crystal	space group	theory	N(EF) [per eV per atom]
Li₆Sb₂S₇	C2/m	r²SCAN	0.062
La2AgAu4Ge3	P-4m2	r²SCAN	0.48
ZrNiIrSn	F-43m	r²SCAN	0.72
ZrIr₆Ga₅	Cmmm	r²SCAN	0.23